Simulation summary

| Crystal | Space group | Case | Functional | Remark | Result |
|---|---|---|---|---|---|
| (10-10)-oriented InAlSe3 surface | R32, #155 | 7.8 Å slab | PET-OMat-S+D3(BJ) (machine-learned potential) | - | surface energy 0.32 J/m² |
| TaNbN2 | Imm2 | (100) surface, 8.7 Å film | DFT-HSE06 | doubtful: the step to a band edge, which was taken from another method's bands, may not hold here | computed band gap 0.00 eV |
| Cs2TiBrI2Cl3 | Cm, #8 | - | PET-MAD-S 1.6+D3(BJ) (machine-learned potential) | - | bulk modulus 13 GPa |
| InGaAlP3 | C2221 | (110) surface, 10.6 Å film | DFT-r2SCAN | - | ionization potential 5.16 eV |
| TiTaGe2Si2 | F222 | (110) surface, 4.2 Å film | DFT (LDA) | - | density of states within about 0.2 eV of the Fermi level 0.402 states/eV per atom |
| CSi2 | Imm2 | - | non-SCC DFTB (tight binding) | doubtful: it relaxed to a cell whose proportions differ from the given one's by over 8% | volume 14.6 Å³ per atom |
| (010)-oriented Mg2HgZnO4 surface | Amm2, #38 | 4.0 Å slab | r2SCAN+rVV10 | doubtful: the cells may differ in a second way, such as a distortion that only some of them made, so their differences needn't come from the stated change | surface energy 3.21 J/m² |
| SnGe2Si3P6 | - | 2D sheet | DFT-PBEsol | - | energy of mixing from GeSiP2 and SnSiP2 as such sheets 7.263 meV/atom |
| In2Ga2As3Sb | Amm2, #38 | - | DFT (LDA) | - | lattice constant a 4.176 Å; lattice constant b 8.403 Å; lattice constant c 11.93 Å; density 5.675 g/cm³; mean distance to the nearest neighbour 2.521 Å; mean distance from Ga to its 4 nearest neighbours 2.507 Å |
| (100)-oriented Fe2CoNi surface | Imm2, #44 | 4.9 Å slab | DFT-PBE | - | surface energy 2.17 J/m² |
| (11-20)-oriented ordered AlP0.5As0.5 surface | P3m1, #156 | 5.9 Å slab | DFT-PBEsol | - | mean distance to the nearest neighbour 2.365 Å; distance between the film's outermost nuclei 4.468 Å; shortest distance between two atoms 2.314 Å |
| (110)-oriented TiNbSi4 surface | F222, #22 | 8.3 Å slab | DFT-PBE | - | density of states within about 0.2 eV of the Fermi level 0.471 states/eV per atom |
| CuPt-ordered In0.5Al0.5P | - | Sn incorporated on the In sublattice, sublattice concentration 1/7 | AM05 | doubtful: it includes the strain energy of another functional's geometry | substitution energy 1.15 eV |
| (100)-oriented Ga2AlPAs2 surface | I-4m2, #119 | 7.9 Å slab | revPBE+D3 | - | electron affinity 3.88 eV |
| GeSc2SeTe3 | Imm2 | neutral Te vacancy (site 1 of 3), 35-atom cell, from the pure elements | AM05 | doubtful: it includes the strain energy of another functional's geometry | formation energy 1.85 eV |
| HfTiAs2Br2 | Pm, #6 | - | rVV10 | - | computed smallest direct gap 0.976 eV |